* CCCC on Ru(10-11): optB88-vdW//rev-vdW-DF2 (remark: the same calculation in rev-vdW-DF2 missed its lab check) formation energy (against CH4(g) and H2(g)) 5.53 eV
* CHCHCHCHCH adsorbed on Rh(111) precovered with 4.0 CO per nm², 1.01 nm² cell: r²SCAN+rVV10//rev-vdW-DF2 (remark: the same calculation in rev-vdW-DF2 missed its lab check on clean surfaces; the slab's lower magnetic state isn't used) formation energy (against CH4(g) and H2(g)) 4.17 eV, change in adsorption energy from the clean surface (positive if weaker) -0.15 eV
* O vacancy holding two H in amorphous In-Ga oxide (In:Ga = 1:2), mean over sites, Fermi level at the conduction band minimum, against ½O2 and ½H2: DD-PBE0 (remark: a learned potential made the glass; not checked against measurements) formation energy (charge +2) 4.00 eV, formation energy (charge 0) 3.88 eV
* MoH2(cyclo[C(CH2CH2)CHCHCHCH])(EtCp) adsorbed on Mo(110): rev-vdW-DF2 (remark: this method missed its lab check) formation energy (against Mo(s), CH4(g) and H2(g)) 9.43 eV
* Hf(N(CH3)2)Cp adsorbed on Hf/N-terminated HfN(100): r²SCAN+rVV10//rev-vdW-DF2 (remark: the same calculation in rev-vdW-DF2 missed its lab check; the program warned about an electronic state) formation energy (against Hf(s), CH4(g), NH3(g) and H2(g)) 5.15 eV
* MoH adsorbate on Mo5Si3(110), Si-terminated: optB88-vdW//rev-vdW-DF2 (remark: the same calculation in rev-vdW-DF2 missed its lab check) formation energy (against Mo(s) and H2(g)) 1.03 eV
* CH2C adsorbed on the N-terminated (10-11) surface of ε-TaN: RPBE//rev-vdW-DF2 (remark: the same calculation in rev-vdW-DF2 missed its lab check) formation energy (against CH4(g) and H2(g)) 1.97 eV
* a-In-Ga-Zn-O (In:Ga:Zn = 5:1:6) containing an F_i defect, at a site where it rests at charge -1 as a fluoride ion, with F bonded to Zn at 1.98 Å, Zn at 2.02 Å, Fermi level at the conduction band minimum, against ½F2: HISS (remark: a learned potential made the glass; not checked against measurements; one site in one model) formation energy (charge -1) -3.59 eV
* F on O's site in amorphous InGaZnO4 of low density (5.24 g/cm³), at an O site originally bonded to Zn at 2.02 Å, Zn at 2.04 Å, In at 2.22 Å, In at 2.23 Å, Fermi level at the conduction band minimum, against ½F2 and ½O2: r2SCAN meta-GGA (remark: a learned potential made the glass; not checked against measurements; one site in one model; in a larger cell the conduction band may take its electrons) formation energy (charge -1) 0.28 eV
* Al(C2H5)(CH3) adsorbate on Al3Ti(110), Al-terminated: optB88-vdW//rev-vdW-DF2 (remark: the same calculation in rev-vdW-DF2 missed its lab check; some starts fell apart, so it may be short-lived) formation energy (against Al(s), CH4(g) and H2(g)) 1.04 eV
* Ir(CH2CHCH) on Al/Ir-terminated IrAl(110): RPBE//rev-vdW-DF2 (remark: the same calculation in rev-vdW-DF2 missed its lab check) formation energy (against Ir(s), CH4(g) and H2(g)) 4.32 eV
* NH2 on Ni(111): RPBE//rev-vdW-DF2 (remark: the same calculation in rev-vdW-DF2 missed its lab check) formation energy (against NH3(g) and H2(g)) 0.13 eV
* single Cl-for-O substitution in an amorphous oxide with cation composition In:Ga:Zn = 1:4:1, at an O site originally bonded to Zn at 1.96 Å, Zn at 1.98 Å, Ga at 2.02 Å, In at 2.17 Å, Fermi level at the conduction band minimum, against ½Cl2 and ½O2: HSE06 (relaxed in HSE06) (remark: a learned potential made the glass; not checked against measurements; one site in one model) formation energy (charge +1) 2.49 eV, formation energy (charge -1) 3.55 eV
* Mo(C6H6) on Si-terminated tetragonal MoSi2(112) at an initial Si adatom coverage of 9.7 × 10¹⁴ cm⁻², 1.24 nm² cell: r²SCAN+rVV10//rev-vdW-DF2 (remark: the same calculation in rev-vdW-DF2 missed its lab check on clean surfaces; the surface itself rearranges; the layer rearranges into a lower form than its reference; the layer has a lower arrangement that the search missed) formation energy (against Mo(s), CH4(g) and H2(g)) 5.30 eV, change in adsorption energy from the clean surface (positive if weaker) 0.18 eV
* OC(O)CHC(O)O on Pt(111): optB88-vdW//rev-vdW-DF2 (remark: the same calculation in rev-vdW-DF2 missed its lab check) formation energy (against H2O(g), CH4(g) and H2(g)) 5.89 eV
* a-In-Ga-Zn-O (In:Ga:Zn = 10:1:1) containing an F_i defect, at a site where it rests at charge -1 as a fluoride ion, with F bonded to In at 2.26 Å, In at 2.31 Å, Fermi level at the conduction band minimum, against ½F2: HSE06 hybrid DFT (remark: a learned potential made the glass; not checked against measurements; one site in one model) formation energy (charge -1) -3.44 eV
* interstitial hydrogen in amorphous Ga2O3, mean over sites, Fermi level at the conduction band minimum, against ½H2: DD-PBE0 (remark: a learned potential made the glass; not checked against measurements) formation energy (charge +1) 0.71 eV, formation energy (charge -1) -0.25 eV, formation energy (charge -1, counting only the hydride at -1) -0.02 eV
* an interstitial O2 molecule in amorphous In-Ga-Zn oxide (In:Ga:Zn = 2:1:1), at a site beside a void where it rests at charge 0 as a triplet O2 molecule, with O bonded to no metal, and O bonded to Zn at 2.49 Å, Fermi level at the conduction band minimum, against O2 gas: HSE06 hybrid DFT (remark: a learned potential made the glass; not checked against measurements, and a related check on crystals missed; without dispersion; one site in one model; includes a lasting rearrangement of the glass) formation energy (charge -2) 0.53 eV
* O vacancy in the near-interface region of amorphous Al2O3 on (001)-oriented bixbyite In2O3, 0.1 Å into the amorphous Al2O3 from interface 1, at a site bonded to 2 Al + 2 In, Fermi level at the VBM of bixbyite In2O3, against O2 molecules: HISS (remark: one site in one model; includes a wider rearrangement of the stack; not converged with the cell's size; not checked against measurements) formation energy (charge +1) 1.36 eV, formation energy (charge 0) 4.35 eV
* Al(CH3CH(CH2)CH3) adsorbed on Al/Rh-terminated RhAl(110): optB88-vdW//rev-vdW-DF2 (remark: the same calculation in rev-vdW-DF2 missed its lab check) formation energy (against Al(s), CH4(g) and H2(g)) 0.73 eV
* Co(CH3CH(CH3)NCHCNCH(CH3)CH3)(iPr-dad) adsorbed on Co/Si-terminated CoSi(100), iPr-dad: 1,4-diisopropyl-1,4-diazabutadiene: RPBE//rev-vdW-DF2 (remark: the same calculation in rev-vdW-DF2 missed its lab check) formation energy (against Co(s), CH4(g), NH3(g) and H2(g)) 19.09 eV
* H_i near the a-HfO2/a-InGa3Zn2O8 interface, 1.4 Å into the amorphous InGa3Zn2O8 from interface 1, bonded to 1 O at charge +1, bonded to 1 In + 1 Zn at charge -1, Fermi level at the VBM of amorphous InGa3Zn2O8, against H2 molecules: HISS (remark: one site in one model; not checked against measurements) formation energy (charge +1) -4.24 eV, formation energy (charge 0) 2.29 eV
* single N-for-O substitution in an amorphous oxide with cation composition In:Ga:Zn = 1:2:1, at an O site originally bonded to Zn at 1.87 Å, Zn at 1.91 Å, In at 1.99 Å, Fermi level at the conduction band minimum, against ½N2 and ½O2: r2SCAN meta-GGA (remark: a learned potential made the glass; not checked against measurements, and a related check on crystals missed; a single hole may be bound too weakly; one site in one model; includes a lasting rearrangement of the glass) formation energy (charge 0) 4.22 eV
* interstitial O in amorphous In-Zn-O with an In/Zn atomic ratio of 1/1, at a site where it rests at charge 0 as a peroxide ion, with O bonded to In at 2.19 Å, In at 2.23 Å, In at 2.30 Å, and O bonded to Zn at 1.99 Å, In at 2.27 Å, Fermi level at the conduction band minimum, against ½O2: HSE06 hybrid DFT (remark: a learned potential made the glass; not checked against measurements, and a related check on crystals missed; one site in one model; includes a lasting rearrangement of the glass) formation energy (charge -2) -0.43 eV
* atomic C adsorbed on Si-terminated HfSi(210) (axes b < c < a): optB88-vdW//rev-vdW-DF2 (remark: the same calculation in rev-vdW-DF2 missed its lab check; the surface itself rearranges) formation energy (against CH4(g) and H2(g)) 2.22 eV
* N_O defect in a-Ga-Zn-O (Ga/Zn = 1/2), at an O site originally bonded to Ga at 1.89 Å, Zn at 1.96 Å, Zn at 2.01 Å, Zn at 2.02 Å, Fermi level at the conduction band minimum, against ½N2 and ½O2: HISS (remark: a learned potential made the glass; not checked against measurements, and a related check on crystals missed; a single hole may be bound too weakly; one site in one model) formation energy (charge 0) 4.80 eV
* F on O's site in amorphous In-Ga oxide (In:Ga = 2:1), at an O site originally bonded to In at 2.08 Å, In at 2.14 Å, In at 2.15 Å, In at 2.40 Å, Fermi level at the conduction band minimum, against ½F2 and ½O2: DD-PBE0 (remark: a learned potential made the glass; not checked against measurements; one site in one model) formation energy (charge +1) -1.18 eV, formation energy (charge -1) 1.17 eV
* Mo((CH3)3CNH2)((CH3)3CN)(NH2) adsorbed on Mo/N-terminated β-Mo2N(001): RPBE//rev-vdW-DF2 (remark: the same calculation in rev-vdW-DF2 missed its lab check) formation energy (against Mo(s), CH4(g), NH3(g) and H2(g)) 6.56 eV
* CH2CH(O)CHCH on Ir(111): RPBE//rev-vdW-DF2 (remark: the same calculation in rev-vdW-DF2 missed its lab check) formation energy (against CH4(g), H2O(g) and H2(g)) 5.77 eV
* OSiO adsorbate on RuAl(100), Al-terminated: rev-vdW-DF2 (remark: this method missed its lab check) formation energy (against H2O(g), SiH4(g) and H2(g)) -3.22 eV
* an O vacancy near the interface of SiO2 on Si0.5Ge0.5(001) strained to Si, 4.5 Å into the amorphous SiO2 from interface 2, at a site bonded to 2 Si, Fermi level at the VBM of Si0.5Ge0.5, against O2 molecules: HISS (remark: one site in one model; not converged with the cell's size; not checked against measurements) formation energy (charge +2) 8.77 eV
* Al(N(CH3)2)(CH3) adsorbed at the (110) face of Al3Ta with Al termination: optB88-vdW//rev-vdW-DF2 (remark: the same calculation in rev-vdW-DF2 missed its lab check) formation energy (against Al(s), CH4(g), NH3(g) and H2(g)) 0.54 eV